Calculated properties

r2SCAN+rVV10 gives P63/mmc Ru(0001) on P2/c NiWO4(120) (remark: this method failed a lab check: work of separation) an ideal work of separation (W_sep) of 1.04 J/m². r2SCAN+rVV10 predicts that P4/mmm CoPt(001) on Pm-3m RuAl(100) has an ideal work of separation (W_sep) of 4.90 J/m², a smallest cross-interface atomic separation of 2.37 Å and a contact potential across the interface of -0.10 eV.